Computed values

## cleavage of the Si–O bond in Si(CH3)F2-OSiH3, a molecular model of low-k organosilicate glass, by the HF2⁻ ion in water, 3 additional explicit H₂O, etchant at 1 mol L⁻¹, associative reaction path
PBE0-D3(BJ)/SMD//B3LYP-D4 results
remark: this method missed its lab check; the vibrations don't confirm a saddle
Gibbs energy barrier at 25 °C (largest rise from the reactants or any minimum reached first): 57.4 kJ/mol
log10 of the Eyring rate per bond in s⁻¹ (25 °C, 1 mol/L of etchant): 2.7

## beta-Ga2O3 (space group C2/m), substitutional K on the Ga site, charge +2, spin 2, on the Ga site with 4 O at a mean 1.84 Å, about C1 symmetry, nucleus: O with 2 Ga at 1.97 to 1.99 Å and 1 K at 2.23 Å, with the most spin
HSE06 results
remark: a lower, rearranged state exists; the ground state is unsure
principal ¹⁷O hyperfine value (smallest in size): 20.1 MHz
principal ¹⁷O hyperfine value (middle in size): 20.5 MHz
principal ¹⁷O hyperfine value (largest in size): -77.9 MHz
core-polarization part of the isotropic ¹⁷O hyperfine coupling: 28.1 MHz

## monoclinic ZrO2 (space group P21/c), substitutional Co on the Zr site, charge 0, spin 5/2, about C1 symmetry, nucleus: Co with 6 O at 1.84 to 2.15 Å, part of the defect and with the most spin
r²SCAN on HSE06 geometries results
remark: not checked against measurements
quadrupole coupling eQVzz/h of ⁵⁹Co: 115 MHz

## α-quartz SiO2 (space group P3221), Ge on Si's site next to a vacancy of O, net spin 0 μB at charge +2 and 1 μB at charge +1
HSE06 results
remark: one charge is never the lowest (negative U); an unsure charge correction; one vibration describes it poorly; such values missed their lab check
Huang Rhys factor (charge +2, from the geometry of charge +1): 96
effective phonon energy (charge +2, along the +2/+1 configuration coordinate): 19 meV
Huang Rhys factor (charge +1, from the geometry of charge +2): 96
effective phonon energy (charge +1, along the +2/+1 configuration coordinate): 30 meV